[G0W0@r2SCAN, before the exciton] Tl₆Si₂O₇ in P-3: calculated G₀W₀ quasiparticle gap (excitonic effects neglected) = 2.94 eV
[DFT (r2SCAN)] Zr₃Al₄C₆ in R-3m: calculated density = 4.76 g/cc, E_compound − E_competing phases = 33 meV per atom, cohesive energy = 6.52 eV per atom, DOS(E_F) = 0.15 per eV per atom
[r2SCAN+rVV10] P in P-1, (100) face: surface formation energy = 0.14 J/m^2
[DFT (r2SCAN)] NbV₂P in P4₂/n: cell volume per atom = 14.1 A^3/atom
[DFT (r2SCAN)] ScNb₂O₆ in P4₂/mnm: calculated density = 5.07 g/cc, E_compound − E_competing phases = 49 meV per atom, cohesive energy = 6.89 eV per atom, DOS(E_F) = 0.19 per eV per atom
[optB86b-vdW] NH₄Br phase IV: magnetization M = 0.00 μB per atom
[DFT (r2SCAN)] lithiotantite (LiTa₃O₈): calculated density = 8.20 g/cc, E_compound − E_competing phases = -11 meV per atom, cohesive energy = 7.06 eV per atom
[DFT (r2SCAN)] CuCdAlTe3 in Cc, (010) surface: surface formation energy = 0.37 J/m^2
[DFT (r2SCAN)] SrTi(BO₃)₂ in R-3: BTE-calculated LTC along the a axis at 300 K using r2SCAN = 6.53 W m⁻¹ K⁻¹, κ_lat,b (300 K, BTE, r2SCAN) = 6.53 W m⁻¹ K⁻¹, κ_L,c(300 K) from DFT (r2SCAN) + phonon BTE = 3.36 W m⁻¹ K⁻¹, κ-weighted median phonon MFP (r2SCAN, BTE, 300 K) = 18.9 nm, lattice contribution to the thermal conductivity at 300 K (directional average, single isotope per element, r2SCAN + BTE) = 5.53 W m⁻¹ K⁻¹, relative weight of four-phonon processes in the scattering of heat-conducting phonons at 300 K (r2SCAN Boltzmann transport) = 8.2 %
[HSE06+D3] BiCdSe₂Br in Pnma: calculated minimum direct band gap = 2.27 eV, calculated density = 7.13 g/cc, E_compound − E_competing phases = -11 meV per atom
[DFT (r2SCAN)] SrRh2Al10 in Cmcm: v_F (rms) = 5.73 10⁵ m/s, intraband plasma frequency for a-axis polarisation = 2.85 eV, ω_p,b = 2.61 eV, c-axis plasma frequency = 2.85 eV
[Boltzmann equation in r2SCAN+U] CaCoF6 in R-3, temperature: 300, grain: 20: mean relative phonon linewidth at 300 K (BTE, r2SCAN+U) = 6.28 %, coherence fraction κ_C/κ_L at 300 K (r2SCAN+U, BTE) = 19.87 %
[r2SCAN+DMFT at 600 K with J = 1.1 eV and a fixed double counting] Fe₄RhGe in P4/mmm, j: 1.1, double counting: fixed, bands: r2scan, kelvin: 600: sensitivity of the electrical resistivity to a factor-of-ten decrease in the assumed scattering rate = 3 %, thermoelectric power factor S²σ of the paramagnetic phase at 600 K from DMFT = 0.3 μW/(cm K²), paramagnetic-state electron thermal conductivity at 600 K from dynamical mean-field theory = 11.2 W m⁻¹ K⁻¹
[r2SCAN+rVV10] β-TaON (remark: with a line 82% as strong at 146 cm⁻¹): frequency of the most intense Raman mode in the 120–400 cm⁻¹ range = 131 cm^-1
[isotropic Eliashberg theory in r2SCAN] Ca₂RhAl₃ in P6₃/mmc: isotropic Eliashberg T_c (r2SCAN, SOC-corrected where applicable) = 0.2 K
[DFT (r2SCAN)] Ag₂GaAlO₄ in P-3m1: formation energy from the elements = -1.79 eV per atom